DFT results

compound & symmetry & case & method & remark & substitution energy [eV] \\
\hline
TiV3In2C2 & P3m1 & point defect Mn_Ti, 1 in 4 & DFT-PBEsol & - & 1.7 \\
LaIrNi2 & R3m & point defect Mn_Ir, 1 in 8 & MACE-MPA-0 (machine-learned potential) & - & 1.1 \\
Y3Pd2Sn3 & P31m & Co substituting for Pd, 1 in 6 & DFT-HSE06 & - & 2.4 \\
Ba2AuIn4Ge3 & C222 & point defect Sb_Ge (4-fold site), 1 in 9 & DFT-r2SCAN & - & -0.2 \\
Sr3MgP & Pm-3m & point defect As_P, 1 in 8 & AM05 & doubtful: it includes the strain energy of another functional's geometry & 0.1 \\
ordered In0.75Ga0.25Bi & P-43m & point defect Ge_Ga, 1 in 4 & r2SCAN+SOC & doubtful: it includes the strain energy of another functional's geometry & 0.4 \\
Zr2Ta2WC5 & C2/m & point defect Ti_Zr, 1 in 6 & DFT-PBEsol & - & 0.2 \\
In5Al2P7 & P1 & Si substituting for In (site 2 of 5), 1 in 10 & WC & doubtful: it includes the strain energy of another functional's geometry & 0.9 \\
Ti4MoCo3 & P4/mmm & point defect Zr_Ti (next to 4 Co, 4 Mo and 6 Ti), 1 in 16 & DFT-r2SCAN & - & 0.6 \\
FrY2F7 & Cmmm & O substituting for F (site 2 of 3), 1 in 21 & DFT-r2SCAN & - & 4.1 \\
monoclinic zirconium oxide & P21/c & point defect Ni_Zr, 1 in 8 & DFT-r2SCAN & - & 10.5 \\
Sn3SeTe2 & P-3m1 & P substituting for Se, 1 in 4 & MACE-MPA-0 (machine-learned potential) & - & 1.1 \\
Ba3VO5 & I4/mcm & point defect Sr_Ba (10-fold site), 1 in 12 & DFT-HSE06 & doubtful: it includes the strain energy of another functional's geometry & 0.4 \\
phenacite-type germanium(IV) nitride & - & point defect Zn_Ge, 1 in 18 & DFT-r2SCAN & - & 3.4 \\
Hf3RhCu2Al3 & P31m & point defect Zn_Al, 1 in 9 & DFT-PBEsol & - & 0.8 \\
VMoSb4 & Cm & point defect Bi_Sb (next to 2 Mo, 3 Sb and 1 V), 1 in 24 & DFT-r2SCAN & - & 0.7 \\
AgCuIn4 & Cccm & point defect Ni_Cu, 1 in 6 & DFT-HSE06 & - & -0.3 \\
SrMgPd2Ga & I-4m2 & point defect Zn_Ga, 1 in 5 & DFT-r2SCAN & - & 0.4 \\
Sc4C3 & I-43d & point defect As_C, 1 in 12 & DFT-HSE06 & doubtful: it includes the strain energy of another functional's geometry & 0.2 \\
Nb3B4 & C2/m & point defect Se_B (9-fold site), 1 in 20 & PET-MAD-S 1.6 (machine-learned potential) & - & 4.0 \\
beta-GaSe & P63/mmc & Ti substituting for Ga, 1 in 16 & PET-OMat-S+D3(BJ) (machine-learned potential) & - & 0.6 \\
Y4Pd2Ag & R-3m & Co substituting for Pd, 1 in 8 & DFT-r2SCAN & - & 1.7 \\
Pb5CdSe3Te3 & P1 & point defect Bi_Te (next to 1 Cd and 5 Pb), 1 in 6 & PET-OMAD-S (machine-learned potential) & - & 1.2 \\
Ta3GaC & Cmcm & point defect Hf_Ta (15-fold site), 1 in 18 & DFT-HSE06 & doubtful: it includes the strain energy of another functional's geometry & -0.2 \\
Hf5Te4 & I4/m & Sn substituting for Hf (13-fold site), 1 in 15 & DFT-r2SCAN & - & 2.1 \\
titanium disilicide & P3212 & point defect Bi_Si, 1 in 18 & DFT-r2SCAN & - & 2.1 \\
CuCoSnS4 & Imma & Al substituting for Co, 1 in 4 & DFT-PBEsol & - & -1.8 \\
YAu2Ga2 & I4/mmm & point defect Al_Ga, 1 in 10 & DFT-r2SCAN & - & -0.3 \\
Ag3BiTe4 & C2/m & point defect P_Te (next to 4 Ag and 2 Bi), 1 in 12 & DFT-PBEsol & - & 0.9 \\
La2MoO6 & I41/acd & Na substituting for Mo, 1 in 4 & DFT-PBEsol & doubtful: the cell isn't fully relaxed & 11.5 \\
Ca2Pd6Ga & C2/m & point defect Cu_Pd (11-fold site), 1 in 24 & DFT-r2SCAN & - & 0.5 \\
orthorhombic tin(II) sulfide & Pnma & point defect Br_S, 1 in 16 & r2SCAN+SOC & doubtful: it includes the strain energy of another functional's geometry & 0.7 \\